r2SCAN+SOC gives a H<sub>i</sub><sup>×</sup> center in W<sub>3</sub>Ge (space group Pm-3n) (calculated in a cell of 32 atoms) a DOS near E<sub>F</sub> (about ±0.4 eV) of 0.437 states/eV per atom.

DFT-HSE06 predicts that a La<sub>i</sub><sup>×</sup> center in La<sub>8</sub>SiSb<sub>5</sub> (space group I-4) (calculated in a cell of 28 atoms) has a DOS near E<sub>F</sub> (about ±0.4 eV) of 0.708 states/eV per atom.

BEEF-vdW predicts that a V<sub>Ni</sub><sup>×</sup> center (12-fold site) in Ni<sub>2</sub>CuAl<sub>5</sub> (space group R3m) (calculated in a cell of 32 atoms) has a DOS near E<sub>F</sub> (about ±0.4 eV) of 0.412 states/eV per atom.

DFT (LDA) predicts that Pt<sub>6</sub>PbAl (space group P4/mmm) has a DOS near E<sub>F</sub> (about ±0.4 eV) of 0.496 states/eV per atom.

r2SCAN+rVV10 predicts that La<sub>3</sub>SnO<sub>3</sub> (space group P-1) (remark: doubtful) has a DOS near E<sub>F</sub> (about ±0.4 eV) of 0.208 states/eV per atom.

r2SCAN-L gives Ba<sub>4</sub>RhAu (space group P4/mmm) a DOS near E<sub>F</sub> (about ±0.4 eV) of 0.691 states/eV per atom.

r2SCAN+rVV10 predicts that LaRu (space group P6<sub>3</sub>/mmc) (remark: doubtful) has a DOS near E<sub>F</sub> (about ±0.4 eV) of 0.518 states/eV per atom.

DFT-PBEsol predicts that Sc<sub>4</sub>IrNi<sub>2</sub>Cu (space group R-3m) has a DOS near E<sub>F</sub> (about ±0.4 eV) of 0.608 states/eV per atom, a G<sub>H</sub> of 55.95 GPa, a VRH-averaged elastic modulus E of 146.1 GPa, a C<sub>11</sub> of 202.1 GPa, a C<sub>12</sub> of 89.61 GPa and a C<sub>13</sub> of 85.44 GPa.

In experiments on CoPt (CuAuI type, P4/mmm), the ordered moment is 1.6 μB (for Co, ordered). BEEF-vdW gives CoPt (space group P2<sub>1</sub>/m) a DOS near E<sub>F</sub> (about ±0.4 eV) of 0.993 states/eV per atom, a spin polarization near the Fermi level of -67.80 % and a maximum local spin moment of 1.899 μ_B.

r2SCAN+D3(BJ) gives a V<sub>Sc</sub><sup>×</sup> center (site 2 of 3) in Sc<sub>5</sub>IrPt<sub>4</sub> (space group P4/mmm) (calculated in a cell of 40 atoms) a DOS near E<sub>F</sub> (about ±0.4 eV) of 0.536 states/eV per atom.

DFT-PBEsol gives a S<sub>Se</sub> center in Y<sub>3</sub>Sb<sub>2</sub>Se (space group P-3m1) (1-in-4 replacement) a DOS near E<sub>F</sub> (about ±0.4 eV) of 0.304 states/eV per atom.

AM05 gives La<sub>5</sub>Si<sub>3</sub>O (space group P6<sub>3</sub>/mcm) a DOS near E<sub>F</sub> (about ±0.4 eV) of 0.650 states/eV per atom.